Computed values

Calculations on Hg8Be2Se6Te3S (C2) with B1WC (remark: doubtful: it includes the strain energy of another functional's geometry) yield an energy of mixing from BeHg4Se3Te2 and BeHg4Se3S2 in the Imm2 structure of 8.544 meV/atom.